Computed values

When CaCo2Mn4O12 (C2) is calculated with r²SCAN+U+rVV10, the CBM effective mass is 2.20 m_e. When Mg3Ga2Cr12Se24 (#119) is calculated with r²SCAN, the CBM effective mass is 0.36 m_e. When K2Co3Se4 (#69) is calculated with r²SCAN, the CBM effective mass is 1.90 m_e. When Ca3Th2HfP6 (#12) is calculated with r²SCAN, the CBM effective mass is 0.27 m_e.